Crystal & Functional & Remark & Result \\
\hline
Pnma PtSi(011) on C2/c Ta2O5(100) & r2SCAN+rVV10 & this method failed a lab check: work of separation & work of separation 1.06 J/m² \\
a-Al0.64Ti0.36O1.68 on top of GaN (0001) & r2SCAN with dielectric-dependent hybrid r2SCAN band edges & a learned potential made the glass; doubtful; this method failed its lab check & hole barrier 0.77 eV \\